DFT results

DFT-LDA run on Nowotny–Juza lithium zinc phosphide, Pb replacing Li (Pb_Li), 1 in 16 (remark: doubtful: it includes the strain energy of another functional's geometry) finished: substitution energy = 5.01 eV